hydroxylated m-ZrO₂(1̄11) at a bridging OH coverage of 4.5 nm⁻², Ti atom (in C6H18N3Ti; bonded to 3 N, and to 2 O of the surface) of the adsorbed product of the step O-H* + Ti(NMe2)4 → O-Ti(NMe2)3* + HNMe2, coverage 0.75 per nm² by r2SCAN on r2SCAN+rVV10 geometries (remark: the product may have lower forms) => atoms-in-molecules (AIM) charge on Ti in the ground state 2.10 e, Bader charge of Ti with the core hole (hole charge included) 1.85 e, change in adsorbate Bader electron population from the ground state to the core-hole state (overestimates electron transfer) 0.46
a shorted capacitor of polar (Pca21) Hf0.5Zr0.5O2 (001) between TiN(110) electrodes, 8 cation planes thick, ordered alloy, rock-salt TiN strained to fit the film, abrupt single-domain model, polarization counted from cubic fluorite by LDA on r2SCAN+rVV10 geometries (remark: the same calculation in HSE06 missed its lab check) => electron SBH at the interface on the head side of the polarization vector 0.46 eV
reaction Rh(C2H4)2(acac)* → Rh(C2H4)2* + acac* on Rh(111) precovered with 1.3 acac per nm², 1.57 nm² cell, acac: acetylacetonate by harmonic transition-state theory on r2SCAN+rVV10//rev-vdW-DF2 (remark: the same calculation in rev-vdW-DF2 missed its lab check on clean surfaces' barriers; any barrier to entering the layer is left out; the slab's lower magnetic state isn't used; may be too fast, as any rise to the separated fragments isn't counted) => log10 of the probability of reaction per impinging gas molecule at 300 °C, provided the layer does not block it 0.0
amorphous GaZnO_x (Ga/Zn = 1/1), O atom (bonded to 1 Ga and 2 Zn; 3.96 Å from the defect) at an O vacancy holding one H (charge +1; as H on metal; the missing O was bonded to 2 Ga and 1 Zn; nearest metals Ga at 1.8 Å, Ga at 2.7 Å, Zn at 3.0 Å, Zn at 3.5 Å and Ga at 3.6 Å) by DFT (r2SCAN) (remark: such values missed their lab check; a learned potential made the glass) => nuclear quadrupole coupling constant C_Q of ¹⁷O 5.38 MHz, η (EFG) 0.45
clean Ir(111), band of the Ir-O stretch of O bonded to Ir and Mo (2 modes per cell) at the reacting site before the step MoO2Cl* → MoO2* + Cl* (earlier: MoO2Cl2 dissociates at its bond to Cl), 1.0 nm² cell by DFT (PBEsol) => average interatomic distance in the bonds that stretch 2.098 angstrom
amorphous InZnO_x (In/Zn = 1/5), Zn atom (bonded to 4 O at 1.93 to 2.12 Å), defect-free, quenched sample 4 by r2SCAN with semicore states (remark: such values missed their lab check; a learned potential made the glass) => ⁶⁷Zn quadrupole coupling constant (C_Q) 21.9 MHz
diffusion of the pair of substitutional Mo and a vacancy on Al sites in bulk Al3Sc by RPBE (remark: the same calculation in r2SCAN missed its lab check) => activation energy for migration 1.91 eV
baddeleyite-type HfO₂, magnesium incorporated on the hafnium sublattice (Mg_{Hf}), charge -2 by PBEsol (partly with r2SCAN force constants) + T-matrix (remark: not checked against measurements; the defect's scattering is probably a little low; a charged defect's resonance can depend on the cell's size; the host's anharmonic force constants fit less well than usual) => minimum resonant phonon-scattering frequency, sharp or broad, from the phase shifts δ(ω) 4.5 THz
amorphous InGaZnO_x (In/Ga/Zn molar ratio 1/4/1), Ga atom (bonded to 4 O; 3.02 Å from the defect) at an O vacancy holding two H (charge +2; as one H on metal and a hydroxyl; the missing O was bonded to 2 Ga and 1 Zn; nearest metals Ga at 1.9 Å, Ga at 2.2 Å, Zn at 2.6 Å, Ga at 3.0 Å and Ga at 3.6 Å) by LAK on r2SCAN geometries (remark: such values missed their lab check; a learned potential made the glass) => nuclear quadrupole coupling constant C_Q of ⁷¹Ga -10.9 MHz
Al₂Cu (space group I4/mcm, #140), freestanding (101) thin film (t = 1.12 nm), 18 atomic layers, both faces Al-terminated and cut 0.34 Å above the next Cu layer, with 4.3 F atoms/nm² adsorbed in an ordered layer on the top face, 300 K, current along [010] by PBEsol on rescaled r2SCAN geometries (remark: not checked against measurements) => ballistic conductance normalised to width 7.35 G₀/nm, ballistic electrical conductance divided by cross-section area 0.506 ×10¹⁵ S/m², conductance per unit cross section relative to bulk in the ballistic limit 0.530, conductivity normalised by its bulk value at the same constant τ 0.316
Pt in place of one Ti atom 2.2 Å below the TiN(100) surface by r2SCAN+rVV10 on rescaled rev-vdW-DF2 geometries (remark: the same calculation in rev-vdW-DF2 missed its lab check on pure metals; run without spin, though it may be magnetic) => substitution energy E_sub (Pt on the Ti site, elemental solid reference states) 6.57 eV, energy of the impurity at this site relative to the same kind of site 4.2 Å deep (negative means more stable here) -1.10 eV
zincblende ZnS(110) surface with one H₂S adsorbed per surface Zn atom and 1/3 of the molecules dissociated to SH + H, band of the skeletal bend at Mo bonded to Cl, two O and S (one mode per cell) at the reacting site after the step S-H* + MoO2Cl2 → S-MoO2Cl* + HCl, 1.2 nm² cell by r2SCAN+rVV10 (remark: the product may have lower forms) => proportion of the band due to the named motion 78 %
clean amorphous Al₂O₃ surface, surface Al atom (bonded to 5 O; 2.4 Å below the adsorbate-free surface's top heavy atom) beside intact adsorbed MeOH, coverage 0.90 per nm² by r2SCAN ΔSCF on r2SCAN+rVV10 geometries (remark: one small patch, and a learned potential made the glass; its calibration, in a metal, may not carry over; at best metastable, as a reacted form is lower) => Al 2p3/2 binding energy (referenced to the vacuum level of the adsorbate-free surface, calibrated to one measured line) 80.30 eV
CHCHC* dissociation to CCHC* + H* over Si-terminated HfSi(210) (lattice constants b < c < a) by RPBE//rev-vdW-DF2 (remark: not checked against measurements) => reaction energy E_rxn, non-interacting separate adsorbates 0.65 eV
amorphous In-Zn oxide (In:Zn = 1:2), In atom (bonded to 6 O; 2.60 Å from the defect) at an O vacancy holding two H (charge +2; as one H on metal and a hydroxyl; the missing O was bonded to 2 In and 2 Zn; nearest metals In at 2.1 Å, Zn at 2.1 Å, Zn at 2.4 Å, In at 2.8 Å and Zn at 3.0 Å) by DFT (r2SCAN) (remark: such values missed their lab check, which had only other elements; a learned potential made the glass) => ¹¹⁵In C_Q -201 MHz, η (EFG) 0.68
a shorted capacitor of wurtzite Zn0.67Mg0.33O (0001) between Re(0001) electrodes, 8 cation planes thick, ordered alloy with zigzag chains of the rarer cation, hcp Re strained to fit the film, single domain, at the interface that the polarization points away from by r2SCAN+rVV10 (remark: not checked against measurements; an interface reacted) => areal density of contacts between oxygen in the film and rhenium in the electrode 25.7 per nm², minimum O(film)–Re(electrode) interatomic distance d_min 2.07 angstrom, average length of interfacial contacts between O atoms of the film and Re atoms of the electrode 2.13 angstrom, areal density of contacts between zinc in the film and rhenium in the electrode 18.4 per nm², minimum Zn(film)–Re(electrode) interatomic distance d_min 2.77 angstrom, average length of interfacial contacts between Zn atoms of the film and Re atoms of the electrode 2.98 angstrom
the gas-phase dissociative electron attachment e⁻ + LaCl3(thf) → LaCl3⁻ + THF, thf: tetrahydrofuran by PBE0-D3(BJ)//ωB97X-D3(BJ) (remark: not checked against measurements) => reaction threshold energy from thermochemistry at 0 K -0.13 eV
the first transition state in the aqueous cleavage of the Si-Si bond of Si(OH)3-Si(GeH3)3 (a cluster model of SiGe) by F⁻, 3 further explicit waters, etchant at 1 mol/L, associative path; at this point: Si-F forms by B3LYP-D4/C-PCM => Si–Si_LG distance (LG: leaving group) 2.340 angstrom, imag. freq. (abs. value) 132 cm-1, bond-forming Si–F distance 2.160 angstrom, ∠(incoming group···central atom–leaving group) 78 deg
zinc-blende GaAs, defect pair of oxygen incorporated on the arsenic sublattice and antisite gallium on the arsenic sublattice (O_{As}–Ga_{As}), charge 0, spin 1/2, about C1 symmetry, nucleus: Ga with 1 Ga at 2.37 Å and 3 As at 2.46 to 2.48 Å, 2.37 Å from the atom with the most spin by r2SCAN on HSE06 geometries (remark: rough, as it's sensitive to the k-mesh; the isotropic part lacks core polarization; in a test radical the isotropic part was over 25% off the all-electron value) => A_iso(⁶⁹Ga) -44.4 MHz, dipolar hyperfine coupling T(⁶⁹Ga) (A∥ = A_iso + 2T) -1.06 MHz
zinc-blende GaP (space group F-43m), Mn on Ga's site, charge 0, spin 2, about C3v symmetry, nucleus: P with 4 Ga at 2.36 Å, 5.98 Å from the atom with the most spin, mean of 3 alike by DD-PBE0 on HSE06 geometries => spin-up minus spin-down electron count in the atom's Voronoi cell -0.020 electrons
bilayer of GaSe-type GaInS2 (S-In-Ga-S from the bottom) on SnSe2 in AbC CbbC stacking, sites lettered from the bottom, anions in capitals, strained to a common lattice by optB86b-vdW (remark: not checked against measurements) => Δφ (electrostatic potential in vacuum, above minus below) 301.0 mV
ZrHfO₄ (space group Pc, #7), defect pair of tantalum incorporated on the hafnium sublattice and scandium incorporated on the hafnium sublattice (Ta_{Hf}–Sc_{Hf}), polar orthorhombic phase, Hf and Zr in alternate (001) planes, charge -1, spin 1/2, about C1 symmetry by hybrid DFT (HSE06) => total spin-up minus spin-down population of the Hf atoms 0.01 electrons, total spin-up minus spin-down population of the O atoms 0.23 electrons, total spin-up minus spin-down population of the Sc atoms 0.00 electrons, total spin-up minus spin-down population of the Ta atoms 0.69 electrons, total spin-up minus spin-down population of the Zr atoms 0.07 electrons
orthorhombic Hf0.5Zr0.5O2(100) on amorphous SiO2, Zr atom (bonded to 6 O at 1.99 to 2.79 Å and 1 Cl at 2.50 Å; bonded to the added Cl; 1.5 Å into the orthorhombic Hf0.5Zr0.5O2 from the interface) at an O vacancy with added Cl (charge +1; 0.1 Å into the amorphous SiO2 from the interface) in a stack by HSE06 ΔSCF (remark: atoms' shifts narrowly missed their lab check; one small model of the interface; the alloy is an ordered stand-in) => change in the same atom's Zr 3d binding energy on introducing the defect 0.07 eV
the reaction AlH(CH3)2* → AlH(CH3)* + CH3* on Al/Ir-terminated IrAl(110) precovered with 2.9 PF3 per nm², 1.02 nm² cell by rev-vdW-DF2 (remark: this method puts whole depositions too far uphill; a bond is so stretched that an adsorbate may be little more than its pieces) => reaction energy E_rxn, non-interacting separate adsorbates -0.38 eV
amorphous In-Ga-Zn oxide (In:Ga:Zn = 1:1:2), O atom (neighbours Ga at 1.83 Å (which has 4 O), In at 2.03 Å (4 O), In at 2.14 Å (6 O); 4.2 Å from the defect) at an O vacancy holding one H (charge 0; as H on metal; the missing O was bonded to 1 In and 2 Zn; nearest metals Zn at 1.7 Å, Zn at 2.0 Å, In at 2.3 Å, Zn at 3.0 Å and Zn at 3.1 Å) by DFT (r2SCAN) (remark: not checked against measurements; a learned potential made the glass; this form is never the stable one in HSE06) => contact hyperfine parameter for O-17 -36.6 MHz, principal ¹⁷O hyperfine coupling constant of smallest magnitude -24.7 MHz, oxygen-17 principal hyperfine parameter A of intermediate magnitude -25.0 MHz, ¹⁷O HFC tensor principal value of greatest magnitude -60.0 MHz
the reaction Al(N(CH3)2)2* → Al(N(CH3)2)* + N(CH3)2* on Al-terminated NiAl(100) by harmonic transition-state theory on RPBE//rev-vdW-DF2 => log10 k_fwd (s⁻¹) at 200 °C 3.8, log10 k_fwd (s⁻¹) at 300 °C 5.5, log10 k_fwd (s⁻¹) at 400 °C 6.7, log10 of the backward rate constant in site⁻¹ s⁻¹ at 300 °C and unit coverages 3.8
H adsorbed as a single atom on RhAl(110) with Al/Rh termination and 7.9 CH₃ units per nm² preadsorbed, 1.01 nm² cell by rev-vdW-DF2 (remark: this method missed its lab check on clean surfaces) => formation energy with H₂(g) as the reference state -0.18 eV, ΔE_ads relative to the clean surface (positive = weaker adsorption) 0.31 eV
P6₃mc phase of GaN with 1.39% of its nitrogen atoms replaced by tin (6.1×10²⁰ cm⁻³), periodic array of neutral dopants, at the undoped r2SCAN lattice, no spin-orbit coupling by DFT (r2SCAN) (remark: not checked against measurements; one dopant per cell can't show mixed charge states) => no. of free carriers per dopant (host conduction or valence band) 0.00
CoSi₂ (space group Fm3̄m, #225), cobalt atoms randomly occupying silicon lattice sites, 5.8 per 100 lattice sites, or 9% of the Si sites, begun with parallel moments by DFT (PBEsol) => calculated density 5.37 g/cm³, volume change relative to the perfect crystal with the same number of lattice sites (uncertainty at least 0.5 percentage points) -0.7 %
bare Al(111), C atom (in C5H5; bonded to H and 2 C, and to Al of the surface) of the adsorbed product of the step CoCp2 → Co(C5H5)* + C5H5*, coverage 0.91 per nm² by r2SCAN+rVV10 (remark: the product may have lower forms) => bonded C–H distance 1.08 angstrom, minimum bond distance r_min(C–C) 1.43 angstrom, length of the longest carbon–carbon bond 1.44 angstrom, adsorbate–surface C–Al bond length 2.31 angstrom, perpendicular height above the outermost heavy atom of the adsorbate-free substrate 2.6 angstrom
breaking of the Si-O bond in a cluster model of SiO₂, Si(OH)₂F-OSiH₃, on reaction with OH⁻ in the aqueous phase, 4 further explicit waters, etchant at 1 mol/L, associative path by DLPNO-CCSD(T)/CBS//B3LYP-D4 plus ωB97M-V/SMD solvation (remark: this method missed its lab check; the change with temperature is unreliable) => decadic logarithm of the Eyring–Polanyi rate per bond in s⁻¹ at 80 °C with etchant at 1 mol dm⁻³ 2.9
hydroxylated hexagonal La₂O₃(0001) with a surface OH concentration of 10.0 × 10¹⁴ cm⁻², O atom (in C6H17N2OZr; bonded to H and Zr, and to La of the surface; accepting an H bond from O) of the adsorbed product of the step O-Zr(NEtMe)3* + H2O → O-Zr(NEtMe)2(OH)* + HNEtMe (earlier: Zr(NEtMe)4 binds at O-H and loses NEtMe as HNEtMe), coverage 0.83 per nm² by r2SCAN ΔSCF on r2SCAN+rVV10 geometries (remark: not checked against measurements; one of several forms of this termination; the surface is metastable, as it has a lower form; the product may have lower forms; a little less sure, as it converged slowly) => E_B(O 1s) − E_B(O 1s of O bonded to 2 H in gas-phase H₂O) -4.85 eV, electronic relaxation part of the oxygen 1s XPS shift, referenced to O attached to 2 H in H₂O vapour -3.30 eV